formula & space group & theory & birefringence magnitude & optical index n \\
\hline
KAlTe2 & No. 140 & r²SCAN, of the electrons alone, at long wavelengths & 0.288 & 2.390 \\